Simulation summary

crystal & symmetry & method & bulk modulus [GPa] \\
\hline
Ca$_2$Bi$_2$O$_5$ & P2$_1$/c, no. 14 & r2SCAN & 60 \\
tin ditelluride & P6$_3$mc, no. 186 & r²SCAN+rVV10 & 33 \\
Na$_2$TiCl$_4$ & Pbam, no. 55 & r²SCAN+U & 29 \\
Ti$_3$SbN & Cmcm, no. 63 & r2SCAN & 152 \\